Simulation summary

crystal & symmetry & system & functional & remark & E_surf [J m⁻²] \\
\hline
CuNiPtTa(100) slab & I-4m2 & 3.8 Å film & GAM & doubtful: it includes the strain energy of another functional's geometry & 2.31 \\